{"compound": "Pt2Pd3", "space_group": "I4/mmm", "system": "+1.5% biaxial strain in the (110) plane", "method": "DFT-PBEsol", "density of states within about 0.2 eV of the Fermi level [states/eV per atom]": 1.915, "energy relative to the unstrained cell [meV/atom]": 3.755, "mean in-plane stress, positive in tension [GPa]": 2.580}
{"compound": "Ca3 O9 W2", "space_group": "#166", "method": "PET-MAD-S 1.6+D3(BJ) (machine-learned potential)", "bulk modulus [GPa]": 136}
{"compound": "Nb1 Ta5 Ti2", "space_group": "#139", "method": "DFT-HSE06", "theoretical band gap [eV]": 0.00}
{"compound": "Ba1 Ca2 Mg1 O1", "space_group": "#123", "method": "DFT-r2SCAN", "bulk modulus [GPa]": 36}
{"compound": "Al6PAs5", "space_group": "C222", "method": "DFT-r2SCAN", "lowest optical phonon at the zone centre (negative if imaginary) [cm⁻¹]": 100.5, "mean lattice thermal conductivity at 300 K [W/(m K)]": 53.84, "mean lattice thermal conductivity at 300 K with a single isotope of each element [W/(m K)]": 53.84}
{"compound": "Si", "space_group": "#12", "system": "under uniaxial strain of -1% in the [100] direction", "expt.": "unstrained Si (cubic, Fd-3m): density = 2.33 g/cm³ (298 K)", "method": "DFT-r2SCAN", "lattice constant a [Å]": 13.69, "lattice constant b [Å]": 3.851, "lattice constant c [Å]": 6.349, "density [g/cm³]": 2.244, "mean distance to the nearest neighbour [Å]": 2.336, "shortest distance from Si to its first shell of neighbours [Å]": 2.317}
{"compound": "As1 Co1 O4", "space_group": "#12", "system": "+1.2% (100) biaxial strain", "method": "rVV10", "energy relative to the unstrained cell [meV/atom]": 4.246, "mean in-plane stress, positive in tension [GPa]": 5.209}
{"compound": "Nb1 O5 V1", "space_group": "#40", "method": "DFT (LDA)", "remark": "doubtful: it includes the strain energy of another functional's geometry", "energy of mixing from V2O5 and Nb2O5 in the Cc structure [meV/atom]": -29.45}